Y5CuTe4 in No. 87
functional: HSE06 hybrid DFT
theoretical fundamental gap including spin–orbit effects: 0.00 eV

La2Cu2Sn3 in No. 63
functional: r2SCAN meta-GGA
theoretical fundamental gap including spin–orbit effects: 0.00 eV

Na4Pu3HfTe8 in No. 166
functional: r2SCAN+rVV10
theoretical fundamental gap including spin–orbit effects: 0.00 eV

Mg5Au4 in No. 193
functional: r2SCAN meta-GGA
theoretical fundamental gap including spin–orbit effects: 0.00 eV

Li2YTl in Fm-3m
functional: r2SCAN meta-GGA
theoretical fundamental gap including spin–orbit effects: 0.00 eV

RaPt2O6 in No. 162
functional: r2SCAN meta-GGA
theoretical fundamental gap including spin–orbit effects: 0.00 eV

TlAgPdBr5 in No. 15
functional: r2SCAN+rVV10
theoretical fundamental gap including spin–orbit effects: 0.00 eV

MnPd14Sn in P4/mmm
functional: r2SCAN meta-GGA
theoretical fundamental gap including spin–orbit effects: 0.00 eV

TmNiSn in No. 62
functional: r2SCAN meta-GGA
remark: 4f levels left out
theoretical fundamental gap including spin–orbit effects: 0.00 eV

Nb6WRh in No. 200
functional: r2SCAN meta-GGA
theoretical fundamental gap including spin–orbit effects: 0.00 eV

BaIr5Si3 in No. 63
functional: r2SCAN meta-GGA
theoretical fundamental gap including spin–orbit effects: 0.00 eV

La2GeTe in No. 166
functional: r2SCAN+rVV10
theoretical fundamental gap including spin–orbit effects: 0.00 eV